According to r2SCAN on HSE06 geometries, Al on In's site next to Mo on In's site in bixbyite In2O3 (space group Ia-3) (charge +2, spin 1/2, on the In site with 6 O at a mean 2.18 Å and the In site with 6 O at a mean 2.19 Å, about C1 symmetry, nucleus: In with 6 O at 2.15 to 2.42 Å, 3.43 Å from the atom with the most spin) (remark: rough, as it's sensitive to the k-mesh; the isotropic part lacks core polarization) has a Fermi contact hyperfine parameter a of ¹¹⁵In of 55.6 MHz and a ¹¹⁵In dipolar hyperfine coupling T (A∥ = A$_{iso}$ + 2T) of 0.87 MHz.